{"formula": "MgTiCu", "sg": "P4/nmm, no. 129", "xc": "DFT (r2SCAN)", "formation energy [eV/atom]": -0.1}
{"formula": "Ga4Al2O9", "sg": "C2/m", "xc": "hybrid DFT (HSE06)", "formation energy [eV/atom]": -2.4}